Simulation summary

When Si2H6 adsorbed on Ni/Si-terminated NiSi(111) precovered with 1.9 dmap per nm² (1.54 nm² cell, dmap: 1-dimethylamino-2-propoxide) is calculated with rev-vdW-DF2 (remark: the layer has a lower arrangement that the search missed; a rough estimate, and no saddle), the molecular penetration barrier of the covering layer, gas-phase reference is 0.59 eV.
When a H interstitial next to a H interstitial in zincblende BN (charge +1, spin 1/2, about C3v symmetry, nucleus: N with 4 B at 1.51 to 1.58 Å, 2.01 Å from the atom with the most spin, mean of 3 alike) is calculated with DD-PBE0 on HSE06 geometries (remark: this charge is never the stable one), the ¹⁴N isotropic hyperfine coupling constant is 5.75 MHz, the dipolar hyperfine coupling T of ¹⁴N (A∥ = A$_{iso}$ + 2T) is 2.72 MHz, the ¹⁴N quadrupole coupling constant e²qQ/h is 0.77 MHz and the site spin magnetisation (Voronoi-cell integration) is 0.036 electrons.